First-principles data

Task: estimate the GGA-PBE result for the point defect Cuᵢ⁰ in CuPt-ordered Ga₂PAs (28-atom simulation cell, with respect to the elemental phases) (remark: doubtful: it includes the strain energy of another functional's geometry).
Answer: defect formation energy 2.32 eV

Task: estimate the DFT-LDA result for the point defect Va_Te⁰ (site 7 of 7) in WMo₃SeTe₇ in P3m1 (36-atom simulation cell, with respect to the elemental phases) (remark: doubtful: it includes the strain energy of another functional's geometry).
Answer: defect formation energy 3.02 eV

Task: estimate the GGA-PBE result for a neutral Ti vacancy in TiMoC2 in R-3m (28-atom cell, from the pure elements).
Answer: defect formation energy 5.25 eV

Q: What does GGA-PBE give for the point defect C_N⁰ (site 2 of 5) in Hf₂Zr₄CN₅ in P3m1 (36-atom simulation cell, with respect to the elemental phases) (remark: doubtful: it includes the strain energy of another functional's geometry)?
A: The defect formation energy is 1.94 eV.

Q: What does GGA-PBE give for the point defect Va_Tl⁰ in TlVC₂ in R3m (28-atom simulation cell, with respect to the elemental phases)?
A: The defect formation energy is 2.53 eV.

Task: estimate the PET-OMat-S (machine-learned potential) result for a neutral Se-on-Te antisite in Ga2TeSe in P-6m2 (32-atom cell, from the pure elements) (remark: doubtful: it includes the strain energy of another functional's geometry).
Answer: defect formation energy -0.64 eV

Q: What does PET-OMAD-S+D3(BJ) (machine-learned potential) give for a neutral Al interstitial in Ag2AlGaTe4 in I-4 (32-atom cell, from the pure elements)?
A: The defect formation energy is 0.78 eV.

Q: What does GGA-PBEsol give for the point defect Geᵢ⁰ in Sn₅GeSi₄ in Cm (30-atom simulation cell, with respect to the elemental phases)?
A: The defect formation energy is 1.29 eV.

Task: estimate the GGA-PBE result for a neutral O vacancy in calcite-type InBO3 in R-3c (40-atom cell, from the pure elements).
Answer: defect formation energy 5.29 eV

Q: What does r²SCAN+D3(BJ)-ATM give for the point defect As_Al⁰ (next to 4 P) in In₂Al₂P₃As in Amm2 (32-atom simulation cell, with respect to the elemental phases)?
A: The defect formation energy is 2.96 eV.

Task: estimate the PET-OMat-S (machine-learned potential) result for a neutral Si interstitial in SiSn in P3m1 (24-atom cell, Si-rich).
Answer: defect formation energy 2.94 eV

Q: What does MACE-MPA-0 (machine-learned potential) give for the point defect Sc_Ta⁰ (site 2 of 2) in LuScTa₂O₈ in P2 (24-atom simulation cell, with respect to the elemental phases)?
A: The defect formation energy is 3.62 eV.

Task: estimate the TPSS result for the point defect Va_Mn⁰ in MnSe in R3̄m (28-atom supercell, Se-rich conditions) (remark: doubtful: it includes the strain energy of another functional's geometry).
Answer: defect formation energy 0.05 eV

Q: What does GGA-PBEsol give for a neutral Ga interstitial in GaAl3O6 in Pm (30-atom cell, from the pure elements)?
A: The defect formation energy is 6.70 eV.

Task: estimate the PET-OMat-S (machine-learned potential) result for a neutral Zn vacancy in CdZnSSe in Pmc21 (32-atom cell, from the pure elements).
Answer: defect formation energy 3.42 eV

Q: What does r²SCAN+SOC give for a neutral Ti vacancy (site 1 of 3) in HfTi2N3 in P2/m (24-atom cell, from the pure elements) (remark: doubtful: it includes the strain energy of another functional's geometry)?
A: The defect formation energy is 2.41 eV.